DFT (PBE) gives a sheet of CuTe (+1% biaxial strain in its plane) a near-Fermi-level density of states (DOS, window half-width ≈ 0.2 eV) of 0.333 states/eV per atom.

DFT-LDA predicts that the niobium aluminum boride NbAlB<sub>4</sub> [Pmmm] has a near-Fermi-level density of states (DOS, window half-width ≈ 0.2 eV) of 0.225 states/eV per atom.

rev-vdW-DF2 gives Ga4SeTe5 [Cm] (at 4 GPa) a near-Fermi-level density of states (DOS, window half-width ≈ 0.2 eV) of 0.280 states/eV per atom.

r2SCAN meta-GGA gives Ba1 Ga1 In2 Na1 P4 [P-42m] (-3% strain applied along the [001] axis) (remark: doubtful) a near-Fermi-level density of states (DOS, window half-width ≈ 0.2 eV) of 0.027 states/eV per atom.

r2SCAN meta-GGA gives the ruthenium iridium nickel silicide RuIr<sub>3</sub>Ni<sub>2</sub>Si<sub>3</sub> [P3m1] (-2% strain applied along the [0001] axis) a near-Fermi-level density of states (DOS, window half-width ≈ 0.2 eV) of 0.654 states/eV per atom.

DFT-LDA predicts that the indium hafnium niobium silicide In<sub>2</sub>HfNbSi<sub>2</sub> [P-3m1] has a near-Fermi-level density of states (DOS, window half-width ≈ 0.2 eV) of 0.421 states/eV per atom.

WC predicts that the Al-Sn compound Al<sub>3</sub>Sn [Pm-3n] (remark: doubtful) has a near-Fermi-level density of states (DOS, window half-width ≈ 0.2 eV) of 0.592 states/eV per atom.

DFT (PBE) gives the titanium nickel silicide Ti<sub>3</sub>NiSi<sub>4</sub> [Pm] ((100) in-plane biaxial strain of -4.5%) a near-Fermi-level density of states (DOS, window half-width ≈ 0.2 eV) of 0.448 states/eV per atom.

PW91 predicts that C2 Mo1 Si1 [P6<sub>3</sub>mc] ((0001) in-plane biaxial strain of +1%) (remark: doubtful: the average over energy may be far from the value at the Fermi level itself, and can even change the other way) has a near-Fermi-level density of states (DOS, window half-width ≈ 0.2 eV) of 0.347 states/eV per atom.

DFT (PBE) gives the copper zinc tin oxide CuZnSn<sub>2</sub>O<sub>6</sub> [R3] a near-Fermi-level density of states (DOS, window half-width ≈ 0.2 eV) of 0.446 states/eV per atom, a near-E<sub>F</sub> spin polarization of -99.60 % and a largest local magnetic moment (spin contribution) of 0.610 Bohr magnetons.

r2SCAN meta-GGA predicts that Mn3Ni3Sn2 [Pm] (-1.2% uniaxial strain along [100]) has a near-Fermi-level density of states (DOS, window half-width ≈ 0.2 eV) of 0.515 states/eV per atom, a near-E<sub>F</sub> spin polarization of -9.18 % and a largest local magnetic moment (spin contribution) of 3.758 Bohr magnetons.

MS2 predicts that HfTiVN3 [P3m1] (-0.8% biaxial strain in the (10-10) plane) has a near-Fermi-level density of states (DOS, window half-width ≈ 0.2 eV) of 0.480 states/eV per atom.

DFT (PBE) predicts that the Ti-Ta-W compound TiTaW [Imma] (-3.6% [001] uniaxial strain, lateral dimensions fixed) has a near-Fermi-level density of states (DOS, window half-width ≈ 0.2 eV) of 0.886 states/eV per atom.

r2SCAN+SOC gives Pb3Sn [P-4m2] a near-Fermi-level density of states (DOS, window half-width ≈ 0.2 eV) of 0.154 states/eV per atom.

DFT (PBE) gives C1 Nb1 Si1 W1 [R3m] a near-Fermi-level density of states (DOS, window half-width ≈ 0.2 eV) of 0.794 states/eV per atom and a ⟨v<sub>F</sub>⟩ of 3.881 10⁵ m/s.

PBE+SOC predicts that Sc2AlGaAs4 [P4/mmm] has a near-Fermi-level density of states (DOS, window half-width ≈ 0.2 eV) of 0.332 states/eV per atom.

DFT (PBEsol) predicts that the Ag-Ga compound Ag<sub>3</sub>Ga<sub>5</sub> [Amm2] (remark: doubtful) has a near-Fermi-level density of states (DOS, window half-width ≈ 0.2 eV) of 0.301 states/eV per atom.

optB88-vdW predicts that the tantalum titanium vanadium silicide TaTi<sub>2</sub>VSi<sub>4</sub> [Pmm2] (at p = 8 GPa) has a near-Fermi-level density of states (DOS, window half-width ≈ 0.2 eV) of 0.569 states/eV per atom.

DFT (PBE) predicts that the cobalt nickel silicide CoNiSi<sub>4</sub> [P4/mmm] (+1.5% (001) biaxial strain, out-of-plane dimension fixed) has a near-Fermi-level density of states (DOS, window half-width ≈ 0.2 eV) of 0.211 states/eV per atom, an E(ε) − E(0) of 5.828 meV/atom and a mean in-plane stress (negative in compression) of 4.769 GPa.

AM05 predicts that C1 Mo1 N1 Ti1 [P3m1] has a near-Fermi-level density of states (DOS, window half-width ≈ 0.2 eV) of 0.358 states/eV per atom.

PBE+D3(BJ) gives Al2 B2 N3 P1 [P3m1] a near-Fermi-level density of states (DOS, window half-width ≈ 0.2 eV) of 0.069 states/eV per atom.

r2SCAN meta-GGA predicts that the strontium niobium tin oxide Sr<sub>2</sub>NbSnO<sub>6</sub> [P4/mmm] has a near-Fermi-level density of states (DOS, window half-width ≈ 0.2 eV) of 0.333 states/eV per atom.

DFT-LDA gives B19 WIr a near-Fermi-level density of states (DOS, window half-width ≈ 0.2 eV) of 0.627 states/eV per atom and a ⟨v<sub>F</sub>⟩ of 5.736 10⁵ m/s.

DFT-LDA gives Ge1 Si1 W1 [Cm] a near-Fermi-level density of states (DOS, window half-width ≈ 0.2 eV) of 0.150 states/eV per atom.